We ran DFT (r2SCAN) on monoclinic Au2Ca3Sn2 [C2/m, no. 12] and found that its mean Bader charge (Ca) is 1.41 e, its mean Bader charge (Au) is -1.01 e and its mean Bader charge (Sn) is -1.10 e.
When cubic In2OY6 [Fm-3m, no. 225] is calculated with DFT (r2SCAN), the mean Bader charge (Y) is 1.13 e, the mean Bader charge (In) is -2.36 e and the mean Bader charge (O) is -1.61 e.
When orthorhombic Ag9La2Mg3 [C222, no. 21] is calculated with DFT (r2SCAN), the mean Bader charge (La) is 1.54 e, the mean Bader charge (Mg) is 1.49 e and the mean Bader charge (Ag) is -0.84 e.
When cubic B4H16Zr [P-43m, no. 215] is calculated with r2SCAN+rVV10, the mean Bader charge (Zr) is 2.29 e, the mean Bader charge (B) is 1.76 e and the mean Bader charge (H) is -0.58 e.
When monoclinic ordered AuGa0.5Al0.5 [P21/c, no. 14] is calculated with DFT (r2SCAN), the mean Bader charge (Au) is -1.25 e, the mean Bader charge (Ga) is 0.59 e and the mean Bader charge (Al) is 1.90 e.
We ran DFT (r2SCAN) on orthorhombic Sc2Sn5 [Pmmn, no. 59] and found that its mean Bader charge (Sc) is 1.43 e and its mean Bader charge (Sn) is -0.57 e.
We ran r2SCAN+rVV10 on monoclinic AgCl6CsSc [C2, no. 5] and found that its mean Bader charge (Cs) is 0.90 e, its mean Bader charge (Ag) is 0.86 e, its mean Bader charge (Sc) is 2.02 e and its mean Bader charge (Cl) is -0.63 e.
When cubic AlCo2Fe [Fm-3m, no. 225] is calculated with DFT (r2SCAN), the mean Bader charge (Co) is -1.09 e, the mean Bader charge (Fe) is 0.24 e and the mean Bader charge (Al) is 1.95 e.
When K2SrMgBr6 [P21/c] is calculated with r2SCAN+rVV10, the mean Bader charge (K) is 0.85 e, the mean Bader charge (Sr) is 1.58 e, the mean Bader charge (Mg) is 1.72 e and the mean Bader charge (Br) is -0.83 e.
When MgIn6Br8 [R-3] is calculated with r2SCAN+rVV10, the mean Bader charge (Mg) is 1.71 e, the mean Bader charge (In) is 0.71 e and the mean Bader charge (Br) is -0.75 e.
We ran r2SCAN+rVV10 on monoclinic C10H6Cd2Cl4CuN4O4 [C2/c, no. 15] and found that its mean Bader charge (Cu) is 1.20 e, its mean Bader charge (Cd) is 1.27 e, its mean Bader charge (C) is 0.80 e, its mean Bader charge (O) is -1.22 e, its mean Bader charge (N) is -1.30 e and its mean Bader charge (H) is 0.17 e.
When monoclinic Pd3Rh2Ti4 [C2/m, no. 12] is calculated with DFT (r2SCAN), the mean Bader charge (Ti) is 1.41 e, the mean Bader charge (Rh) is -1.24 e and the mean Bader charge (Pd) is -1.05 e.
When orthorhombic LaScTe3 [Pnma, no. 62] is calculated with r2SCAN+rVV10, the mean Bader charge (La) is 1.74 e, the mean Bader charge (Sc) is 1.69 e and the mean Bader charge (Te) is -1.14 e.
When triclinic Br8Cd2CsMn [P-1, no. 2] is calculated with r2SCAN+U+rVV10, the mean Bader charge (Cs) is 0.87 e, the mean Bader charge (Cd) is 1.06 e, the mean Bader charge (Mn) is 1.42 e and the mean Bader charge (Br) is -0.55 e.
When orthorhombic Ba2Bi2Y [Ibam, no. 72] is calculated with r2SCAN+rVV10, the mean Bader charge (Ba) is 1.24 e, the mean Bader charge (Y) is 1.32 e and the mean Bader charge (Bi) is -1.90 e.
When NiAlCrO4 [P4122] is calculated with r2SCAN+U, the mean Bader charge (Ni) is 1.32 e, the mean Bader charge (Al) is 2.56 e, the mean Bader charge (Cr) is 1.88 e and the mean Bader charge (O) is -1.44 e.
We ran r2SCAN+rVV10 on triclinic C4H7NO6P2S2 [P-1, no. 2] and found that its mean Bader charge (C) is -0.22 e, its mean Bader charge (H) is 0.44 e, its mean Bader charge (P) is 3.68 e, its mean Bader charge (O) is -1.50 e, its mean Bader charge (N) is -1.35 e and its mean Bader charge (S) is 0.39 e.
We ran DFT (r2SCAN) on Zr2Cr4Al3C3 [C2/c] and found that its mean Bader charge (Zr) is 1.65 e, its mean Bader charge (Cr) is 0.64 e, its mean Bader charge (Al) is -0.26 e and its mean Bader charge (C) is -1.70 e.
We ran DFT (r2SCAN) on monoclinic Cu2Pt5 [C2/c, no. 15] and found that its mean Bader charge (Pt) is -0.17 e and its mean Bader charge (Cu) is 0.43 e.
We ran DFT (r2SCAN) on hexagonal AgNb3Se6 [P63/mcm, no. 193] and found that its mean Bader charge (Ag) is 0.47 e, its mean Bader charge (Nb) is 1.49 e and its mean Bader charge (Se) is -0.82 e.
When Ca6Au5Sn [Immm] is calculated with DFT (r2SCAN), the mean Bader charge (Ca) is 1.38 e, the mean Bader charge (Au) is -1.38 e and the mean Bader charge (Sn) is -1.38 e.
When La8RuZn2 [C2/m] is calculated with DFT (r2SCAN), the mean Bader charge (La) is 0.64 e, the mean Bader charge (Ru) is -2.01 e and the mean Bader charge (Zn) is -1.55 e.
When ScTiRu2 [P4/mmm] is calculated with DFT (r2SCAN), the mean Bader charge (Sc) is 1.48 e, the mean Bader charge (Ti) is 1.43 e and the mean Bader charge (Ru) is -1.45 e.
When Li2AgSbBr6 [R3] is calculated with r2SCAN+rVV10, the mean Bader charge (Li) is 0.91 e, the mean Bader charge (Ag) is 0.55 e, the mean Bader charge (Sb) is 1.42 e and the mean Bader charge (Br) is -0.63 e.